Simulation summary

shorted capacitor of polar (Pca21) Hf0.5Zr0.5O2 (001) on Ti-ended TiN(111) and under RuAl(110), 8 cation planes thick, ordered alloy, rock-salt TiN and CsCl-type RuAl strained to fit the film, abrupt single-domain model, polarization counted from cubic fluorite, polarized away from the top interface by LDA on r2SCAN+rVV10 geometries (remark: not checked against measurements; the film became distorted at an interface) => out-of-plane electric field E_film (negative if opposed to the polarization P) -5.6 MV/cm
the reaction NiCl2* + H* → NiCl* + HCl* on Ni/Si-terminated NiSi(111) precovered with 2.6 H per nm², 1.16 nm² cell by harmonic transition-state theory on RPBE//rev-vdW-DF2 (remark: the layer rearranges into a higher form than its reference, and a lower one may exist; the barrier may be too low, as DFT didn't follow the whole path) => log10 of the backward rate constant in site⁻¹ s⁻¹ at 300 °C and unit coverages 8.9
otherwise H-covered Si(001)-(2×1) with SB steps (rebonded), reaction Cl* + H* → HCl(g) (recombinative desorption) at the two atoms of the upper terrace's last dimer (Ge-Cl and Ge-H), lateral cell area of 4.73 nm² by HSE06-D3(BJ)//r2SCAN+rVV10 with a ωB97M-V cluster correction (remark: r2SCAN+rVV10 missed its lab check on barriers; no saddle was found) => activation barrier 2.25 eV
gaseous WO2I2, name: diiododioxotungsten by G0W0@ωB97X-D3(BJ)//ωB97X-D3(BJ) (remark: not checked against measurements) => binding energy of occupied level 13, counted from the highest, with levels of like energy grouped 21.7 eV, binding energy of occupied level 14, counted from the highest, with levels of like energy grouped 28.7 eV
clean Si0.25Ge0.75(001)-2×1, band of the rock of CH3 bonded to Si (mixed with the wag of SiH2 bonded to C and Si; 2 modes per cell) at the reacting site after the step SiH3CH3(g) → SiH2CH3* + H* (at the two atoms of one dimer (bare Si and bare Si)), A_cell = 2.5 nm² by DFT (PBEsol) (remark: not checked against measurements; the product may have lower forms; rough, from few k-points) => absolute IR intensity A per cell (E ∥ surface, both directions summed) 210 km/mol
CH3CH2I(ads) → C2H5(ads) + I(ads) on Ir(111) at a Cl precoverage of 7.8 nm⁻², lateral cell area: 1.03 nm² by RPBE//rev-vdW-DF2 (remark: the barrier may be too high, as the path starts above the reactants' lowest state; the layer rearranges into a higher form than its reference, and a lower one may exist; the search may have missed a lower arrangement of the layer; a lower path, on which other bonds change too, may exist) => apparent activation energy relative to the gas-phase reactant 2.92 eV, TS energy shift, covered minus clean surface, gas-referenced 2.79 eV
diamond-cubic Ge, manganese at a substitutional site, at the measured lattice, charge -2, spin 5/2, about Td symmetry, nucleus: Ge with 3 Ge at 2.43 to 2.44 Å and 1 Mn at 2.46 Å, 2.46 Å from the atom with the most spin, mean of 4 alike by DD-PBE0 on HSE06 geometries => Voronoi spin population of the atom 0.019 electrons
Ca-Ge co-doped wurtzite GaN with 4.17% Ca and 4.17% Ge on the cation sites, zero stress, one Ga44Ca2Ge2N48 special quasirandom structure (SQS), single-domain by r2SCAN+rVV10 (remark: not checked against measurements) => elastic stiffness C11 341 GPa, elastic stiffness C12 133 GPa, elastic stiffness C13 102 GPa, elastic stiffness C33 371 GPa, elastic stiffness C44 90 GPa
gas-phase dissociation MoCl5(thf)⁺ → MoCl5⁺ + THF, thf: tetrahydrofuran by ωB97M-V//ωB97X-D3(BJ) (remark: not checked against measurements; far from the other functionals) => D(0 K) 1.56 eV
MoBr4(ads) → MoBr3(ads) + Br(ads) on Mo(110) at a Zn precoverage of 14.3 nm⁻², lateral cell area: 1.12 nm² by rev-vdW-DF2 (remark: this method missed its lab check on clean surfaces' barriers) => barrier height from the adsorbed reactant to the transition state 0.48 eV, apparent activation energy relative to the gas-phase reactant -1.88 eV
single Sb adatom on bare CoSi2(111), ending in a Si-Co-Si trilayer, prior to any reaction with the substrate by r2SCAN+rVV10 (remark: this method missed its lab check) => −E_ads, relative to the free atom (positive for stable adsorption) 4.01 eV
polar orthorhombic (Pca21) ZrO2 with Sc on 12.5% of the cation sites and compensating vacancies on 3.12% of the O sites, (001) film at 0% biaxial strain, one quasi-random Zr28Sc4O62 cell, uniform polarization reversal through the tetragonal structure by r2SCAN+rVV10 => V‡ per cation site 33.73 Å³, calculated band gap (at the transition state) 4.25 eV
model 2 of an amorphous SiO2 film on amorphous InGaZnO4, Zn atom (bonded to 4 O at 1.84 to 2.14 Å; 3.5 Å from the defect's centre; 1.6 Å into the amorphous InGaZnO4 from the interface) at an O vacancy with added H (charge +1; 0.1 Å into the amorphous SiO2 from the interface) in a stack by HSE06 hybrid DFT (remark: one small model of the interface; includes a wider rearrangement of the stack) => q_Zn (IAO, ground state) 1.53 e
second transition state in the aqueous cleavage of the Ge-O bond of GeF3-OSi(OH)3 (a cluster model of a silicate of Ge) by acid hydrolysis with H3O⁺, 3 further explicit waters, etchant at 1 mol/L, associative path; at this point: Ge-O forms by ωB97M-V/SMD//B3LYP-D4 => Wiberg bond order between the central Ge and the leaving O 0.71, IAO atomic charge at the Ge centre 1.91 e, IAO-derived partial atomic charge on the O being displaced -0.98 e, Wiberg index for the partially formed Ge-O bond 0.04
monoclinic HfO2 (P21/c), F on O's site next to Ti on Hf's site, on the O site with 3 Hf neighbours at a mean 2.08 Å, net spin 1 μB at charge 0 and 2 μB at charge -1 by DD-r2SCAN (remark: the host also self-traps holes; such values missed their lab check) => vertical transition energy for radiative hole capture, initial charge state -1 4.25 eV, vertical photoionisation energy for hole release from charge state 0 6.26 eV
amorphous In-Ga-Zn oxide (In:Ga:Zn = 5:1:3), O atom (bonded to 2 In and 1 Zn at 1.84 to 2.12 Å), defect-free, quenched sample 6 by r2SCAN meta-GGA (remark: such values missed their lab check; a learned potential made the glass) => ¹⁷O quadrupolar coupling constant C_Q 5.06 MHz, electric field gradient asymmetry parameter 0.32